{"formula": "tetragonal Zr3Au2In", "sg": "No. 123", "case": "(101) surface plane, 12.0 Å film", "xc": "HSE", "remark": "doubtful: it includes the strain energy of another functional's geometry", "surface energy [J/m2]": 1.67}
{"formula": "tetragonal SrY3In4", "sg": "No. 123", "xc": "TM", "density of states within about 0.4 eV of the Fermi level [states/eV per atom]": 0.595}
{"formula": "tetragonal palladium(II) oxychloride", "sg": "No. 141", "case": "neutral chlorine-site vacancy, 30-atom cell, from the pure elements", "xc": "HSE", "remark": "doubtful: it includes the strain energy of another functional's geometry", "defect formation energy [eV]": 2.52}
{"formula": "La2ScZn", "sg": "P4mm", "case": "(110) surface, 7.5 Å film", "xc": "GGA-PBEsol", "surface energy [J/m2]": 0.93}
{"formula": "Sr2CeO4", "sg": "Pbam", "case": "(010) surface, 15.4 Å film", "xc": "HISS+SOC", "ionization energy [eV]": 5.49}
{"formula": "tetragonal BaCaFe2O6", "sg": "No. 123", "case": "cadmium replacing calcium, 1 in 4", "xc": "MS0", "density of states within about 0.4 eV of the Fermi level [states/eV per atom]": 0.208, "spin polarisation near the Fermi level [%]": -15.03, "net spin moment of the cell [μB]": 29.43, "largest spin moment on one atom [μB]": 3.186}
{"formula": "monoclinic RuCo2Ni3Al6", "sg": "No. 10", "case": "(100) surface plane, 6.0 Å film", "xc": "GGA-PBEsol", "surface energy [J/m2]": 2.21}
{"formula": "trigonal Ca3Ag2Zn2P4", "sg": "No. 164", "case": "sodium replacing calcium (next to 3 Ag, 6 P and 3 Zn), 1 in 9", "xc": "BEEF-vdW", "substitution energy [eV]": 1.39}
{"formula": "rhombohedral Sc4CoPd2Zn", "sg": "No. 166", "xc": "r2SCAN+rVV10", "density of states within about 0.2 eV of the Fermi level [states/eV per atom]": 0.565}
{"formula": "Ti2Ir2Co2GaAl", "sg": "P-4m2", "case": "neutral Co-on-Ti antisite (site 1 of 2), 32-atom cell, from the pure elements", "xc": "r²SCAN", "remark": "doubtful: it includes the strain energy of another functional's geometry", "defect formation energy [eV]": 2.12}
{"formula": "A15 Mo3Ge", "case": "niobium replacing molybdenum, 1 in 24", "xc": "r²SCAN", "substitution energy [eV]": -0.57}
{"formula": "monoclinic ordered Sb2S0.5Te2.5", "sg": "No. 8", "case": "sheet, 3 layers", "xc": "GGA-PBEsol", "remark": "doubtful", "ionization energy [eV]": 4.42}